* Ru (P63/mmc), solute Co on the (0001) surface, unreconstructed, with the B step (close-packed, with a triangular microfacet), on the vicinal (01-19) surface with terraces 10.5 Å wide on average, between A and B steps in turn, one Co per 8.1 Å of step: RPBE on rescaled PBEsol geometries (remark: the same calculation in r2SCAN+rVV10 missed its lab check) terrace-to-step segregation energy (lowest-energy site on each, positive for enrichment at steps) 0.12 eV, change in step formation energy per unit length when Co moves from a terrace site to a step site -15 meV/Å, log10 enrichment factor of the preferred step site over the preferred terrace site from dilute-limit Boltzmann statistics at 25 °C 2.1, log10 enrichment factor of the preferred step site over the preferred terrace site from dilute-limit Boltzmann statistics at 200 °C 1.3, log10 enrichment factor of the preferred step site over the preferred terrace site from dilute-limit Boltzmann statistics at 400 °C 0.9
* second transition state in the aqueous cleavage of the Si-H bond of Si(OSiH3)2(SiH3)-H (a cluster model of silicon's native oxide) by HF2⁻, 3 further explicit waters, etchant at 1 mol/L, associative path; at this point: Si-H breaks and H transfer: B3LYP-D4/C-PCM Si-H bond distance (bond to the leaving group) 2.068 Å, magnitude of the imaginary wavenumber 313 1/cm